1. Fe1 Sn3 in No. 142: DFT (r2SCAN) nearest-neighbour Fe–Fe distance 2.55 Å, nearest-neighbour bond length d(Fe–Sn) 2.74 Å
2. Na4HgPu3S8 in R-3m: DFT (r2SCAN) nearest-neighbour bond length d(Pu–S) 2.76 Å, nearest-neighbour bond length d(Hg–S) 2.80 Å, nearest-neighbour bond length d(Na–S) 2.91 Å
3. Ga4 Sr5 in No. 12: DFT (r2SCAN) nearest-neighbour Ga–Ga distance 2.54 Å, nearest-neighbour bond length d(Sr–Ga) 3.31 Å
4. Ca5 F1 Ge3 in No. 140: DFT (r2SCAN) nearest-neighbour bond length d(Ca–F) 2.32 Å, nearest-neighbour Ge–Ge distance 2.54 Å, nearest-neighbour bond length d(Ca–Ge) 3.08 Å